compound & space group & case & functional & result & measured \\
\hline
Mg₃N₂ & C2/m & - & the learned potential PET-MAD, at its own relaxed structure and not DFT's & volume V after geometry optimisation with a machine-learned force field 12.34 Å³ per atom; MLIP formation energy (MLIP-relaxed structures) -0.817 eV atom⁻¹; formation energy with respect to competing phases, with relaxations and energies from the same ML interatomic potential 107 meV per atom & Mg3N2 (Ia-3): formation enthalpy = -463.2 kJ/mol (298 K) \\
Mn₃Se₂S & Cmcm & - & r2SCAN+rVV10 & density 5.29 g/cm^3; energy relative to competing phases 7 meV per atom; cohesive energy (E_coh) 4.13 eV atom⁻¹ & - \\
MgScSbO₅ & P4₂/mmc & - & r2SCAN+rVV10 & ΔEf -2.44 eV atom⁻¹ & - \\
Ni₃Te₅ & C2/m & - & r2SCAN+rVV10 & ΔEf -0.22 eV atom⁻¹ & - \\
SrSn2 & R-3m & - & r2SCAN+rVV10 & ΔEf -0.62 eV atom⁻¹ & - \\
Na2Nb2Sb2O & I4/mmm & - & r2SCAN meta-GGA & computed band gap Eg 0.00 eV & - \\
Cu₂MgGeSe₄ & I4̄ & light: sun, lifetime: 1, gap: HSE06, bands: semilocal & a photovoltaic cell's simulation (drift-diffusion, with HSE06's gap and AMSET on r2SCAN's bands) & solar cell efficiency 17.5 %; open-circuit voltage (VOC) in sunlight 0.66 V; short-circuit current per unit incident power under solar illumination 346 mA/W; FF (solar illumination) 76 % & - \\
AgC2Sb & P-1 & - & r2SCAN+rVV10 & density 6.27 g/cm^3; energy relative to competing phases 44 meV per atom; cohesive energy (E_coh) 5.30 eV atom⁻¹; N(EF) 0.14 per eV per atom & - \\
BiPoONF₂ & Pmm2 & - & r2SCAN meta-GGA & ΔEf -1.15 eV atom⁻¹ & - \\
LiAg3Se2 & P-3m1 & - & r2SCAN+D4 & ΔEf -0.37 eV atom⁻¹ & - \\
Al₄As₂Se₃ & Cc & - & r2SCAN meta-GGA & computed minimum vertical gap between the valence and conduction bands 2.13 eV & - \\
SrScCoRuAg & P1 & - & the learned potential PET-OMATPES, at its own relaxed structure and not DFT's & volume V after geometry optimisation with a machine-learned force field 21.07 Å³ per atom; MLIP formation energy (MLIP-relaxed structures) -0.221 eV atom⁻¹; formation energy with respect to competing phases, with relaxations and energies from the same ML interatomic potential 118 meV per atom & - \\
Au₂Sn₂O₃ & I2₁3 & - & r2SCAN+rVV10 & ΔEf -0.67 eV atom⁻¹ & - \\
Cr3GeC & Cmcm & - & r2SCAN meta-GGA & highest magnetic moment on any atom 1.99 μB; magnetization 0.00 T; magnitude of the spin polarization at the Fermi level 0.00 %; magnetic energy difference ΔE = E_other − EFM (lowest-energy other order) -115 meV per magnetic atom & - \\
Ag₂HgIn & Pmmn & - & r2SCAN+rVV10 & net magnetization 0.00 μB per atom & - \\
KBiTc2O6 & Pmn21 & - & r2SCAN+rVV10 & highest magnetic moment on any atom 1.41 μB; magnetization 0.00 T; magnetic energy difference ΔE = E_other − EFM (lowest-energy other order) -261 meV per magnetic atom & - \\
BaMn₃FeF₁₁ & P6₃ & - & r2SCAN meta-GGA & cell volume per atom 13.9 Å³ per atom & - \\
Zn₂CoMnO₄ & Pm & start: HSE06 & DFT (HSE06) & bandgap of the HSE06 calculation used as input to G0W0 1.22 eV & - \\
BiHg₃SeS₃Br & P6₃mc & - & DD-r2SCANH with spin-orbit coupling & DD-r2SCANH minimum direct gap minus fundamental gap 0.16 eV & - \\
MgGeAs2 & I-42d & - & r2SCAN meta-GGA & net magnetization 0.00 μB per atom & - \\
B2O3 & Pbcn & - & r2SCAN meta-GGA & density 3.09 g/cm^3; energy relative to competing phases 23 meV per atom; cohesive energy (E_coh) 6.70 eV atom⁻¹ & B2O3 (amorphous): density = 1.81 g/cm³ (quenched glass); B2O3 (phase not stated): cohesive energy = 3145.7 kJ/mol, or 6.5206 eV per atom (298 K, standard enthalpy of atomisation) \\
Te₄SO₄ & P1 & treated as non-magnetic & r2SCAN+rVV10 & density 5.58 g/cm^3; cohesive energy (E_coh) 3.39 eV atom⁻¹; N(EF) 0.224 per eV per atom & - \\
VPt2Sb3 & Cm & - & r2SCAN+rVV10 & density 10.61 g/cm^3; energy relative to competing phases 65 meV per atom; cohesive energy (E_coh) 4.73 eV atom⁻¹; N(EF) 0.35 per eV per atom & - \\
FeInHf₂O₆ & P2₁/c & - & r2SCAN+U & density 8.00 g/cm^3; energy relative to competing phases 124 meV per atom & - \\